HISS gives an O vacancy with added NH near the interface of amorphous Al<sub>2</sub>O<sub>3</sub> on amorphous InGaZnO<sub>4</sub> (within non-crystalline Al<sub>2</sub>O<sub>3</sub>, 0.4 Å from interface no. 2) (remark: one site in one model; includes a wider rearrangement of the stack; an unsure charge correction; a lower structure may be missing; the passivant doesn't stay bonded at the defect; not checked against measurements) a NH-radical binding energy (bound if >0), q = +2 before and after binding of 1.59 eV, a binding energy relative to an isolated NH radical (positive if bound) with the Fermi level at the valence band maximum of amorphous InGaZnO<sub>4</sub> of 6.67 eV and a binding energy with respect to the gas-phase NH radical (positive when bound) for a Fermi level in the middle of the amorphous InGaZnO<sub>4</sub> band gap of 3.12 eV.
HISS gives an O vacancy with added NH near the interface of amorphous Al2O3 on amorphous InGaZn4O7 (0.2 Å into the amorphous Al2O3 from interface 1) (remark: one site in one model; not checked against measurements) a NH-radical binding energy (bound if >0), q = 0 before and after binding of 5.73 eV and an energy needed to detach the bound NH as a free radical when the Fermi level lies at the conduction band minimum (CBM) of amorphous InGaZn<sub>4</sub>O<sub>7</sub> of 5.73 eV.
HISS predicts that an O vacancy with added NH near the interface of amorphous HfO2 on amorphous In2O3 (5.4 Å into the amorphous HfO2 from interface 1) (remark: one site in one model; a nearby site is lower; a lower state of another sort isn't counted; a lower structure may be missing; the passivant doesn't stay bonded at the defect; includes a wider rearrangement of the stack; not checked against measurements) has a NH-radical binding energy (bound if >0), q = +2 before and after binding of 2.97 eV, a binding energy relative to an isolated NH radical (positive if bound) with the Fermi level at the valence band maximum of amorphous In<sub>2</sub>O<sub>3</sub> of 6.70 eV and a binding energy with respect to the gas-phase NH radical (positive when bound) for a Fermi level in the middle of the amorphous In<sub>2</sub>O<sub>3</sub> band gap of 3.74 eV.
HISS predicts that an O vacancy with added NH near the interface of amorphous HfO<sub>2</sub> on amorphous InGaZn<sub>4</sub>O<sub>7</sub> (within non-crystalline HfO<sub>2</sub>, 0.2 Å from interface no. 1) (remark: one site in one model; the defect moves or rebonds away from this site; a lower structure may be missing; not checked against measurements) has an energy needed to detach the bound NH as a free radical when the Fermi level lies at the conduction band minimum (CBM) of amorphous InGaZn<sub>4</sub>O<sub>7</sub> of 2.90 eV.
HISS gives an O vacancy with an extra NH near the interface between amorphous InGaZnO<sub>4</sub> and its amorphous SiO<sub>2</sub> overlayer (structural model 2) (within non-crystalline SiO<sub>2</sub>, 5.7 Å from interface no. 1) (remark: one site in one model; not checked against measurements) a NH-radical binding energy (bound if >0), q = 0 before and after binding of 5.96 eV, a binding energy relative to an isolated NH radical (positive if bound) with the Fermi level at the valence band maximum of amorphous InGaZnO<sub>4</sub> of 1.75 eV, a binding energy with respect to the gas-phase NH radical (positive when bound) for a Fermi level in the middle of the amorphous InGaZnO<sub>4</sub> band gap of 5.31 eV and an energy needed to detach the bound NH as a free radical when the Fermi level lies at the conduction band minimum (CBM) of amorphous InGaZnO<sub>4</sub> of 5.96 eV.
r²SCAN gives an O vacancy with added NH near the interface of amorphous HfO<sub>2</sub> on amorphous In<sub>3</sub>GaZn<sub>2</sub>O<sub>8</sub> (within non-crystalline In<sub>3</sub>GaZn<sub>2</sub>O<sub>8</sub>, 0.5 Å from interface no. 1) (remark: one site in one model; the passivant doesn't stay bonded at the defect; not checked against measurements) a NH-radical binding energy (bound if >0), q = +1 before and after binding of 3.87 eV.
HISS gives a regular Si-Si bond with added NH near the interface of SiO2 on Si(001) (model 3) (d<sub>int</sub> = 1.6 Å (in Si, from interface #1)) (remark: one site in one model; a lower structure may be missing; not checked against measurements) a NH-radical binding energy (bound if >0), q = 0 before and after binding of 4.74 eV, a binding energy (positive if bound) relative to a free NH radical (Fermi level at the VBM of Si) of 4.74 eV, a binding energy (positive if bound) relative to a free NH radical (Fermi level at mid-gap of Si) of 4.74 eV and a binding energy (positive if bound) relative to a free NH radical (Fermi level at the CBM of Si) of 4.74 eV.
HISS gives an O vacancy with added NH near the interface of amorphous Al<sub>2</sub>O<sub>3</sub> on amorphous InGa<sub>3</sub>Zn<sub>2</sub>O<sub>8</sub> (within non-crystalline InGa<sub>3</sub>Zn<sub>2</sub>O<sub>8</sub>, 0.3 Å from interface no. 1) (remark: one site in one model; not checked against measurements) a NH-radical binding energy (bound if >0), q = 0 before and after binding of 4.44 eV and an energy needed to detach the bound NH as a free radical when the Fermi level lies at the conduction band minimum (CBM) of amorphous InGa<sub>3</sub>Zn<sub>2</sub>O<sub>8</sub> of 4.44 eV.
r²SCAN predicts that an O vacancy with added NH near the interface of amorphous HfO<sub>2</sub> on amorphous InGa<sub>3</sub>Zn<sub>2</sub>O<sub>8</sub> (within non-crystalline HfO<sub>2</sub>, 0.2 Å from interface no. 1) (remark: one site in one model; not checked against measurements) has a NH-radical binding energy (bound if >0), q = 0 before and after binding of 4.97 eV.
r²SCAN predicts that an O vacancy with added NH near the interface of HfO2/SiO2 on Si0.75Ge0.25(001) strained to Si (in amorphous SiO<sub>2</sub> on top of Si<sub>0.75</sub>Ge<sub>0.25</sub>(001), 0.1 Å away from their boundary, interface 1) (remark: one site in one model; not checked against measurements) has a NH-radical binding energy (bound if >0), q = 0 before and after binding of 5.43 eV, a binding energy (positive if bound) relative to a free NH radical (Fermi level at the VBM of Si0.75Ge0.25) of 5.43 eV, a binding energy (positive if bound) relative to a free NH radical (Fermi level at mid-gap of Si0.75Ge0.25) of 5.43 eV and a binding energy (positive if bound) relative to a free NH radical (Fermi level at the CBM of Si0.75Ge0.25) of 5.43 eV.
HISS predicts that a regular Si-Si bond with added NH near the interface of Si4O5N2 on Si(001) (d<sub>int</sub> = 1.0 Å (in Si, from interface #1)) (remark: one site in one model; a lower structure may be missing; not checked against measurements) has a NH-radical binding energy (bound if >0), q = 0 before and after binding of 5.38 eV, a binding energy (positive if bound) relative to a free NH radical (Fermi level at the VBM of Si) of 5.38 eV, a binding energy (positive if bound) relative to a free NH radical (Fermi level at mid-gap of Si) of 5.38 eV and a binding energy (positive if bound) relative to a free NH radical (Fermi level at the CBM of Si) of 5.38 eV.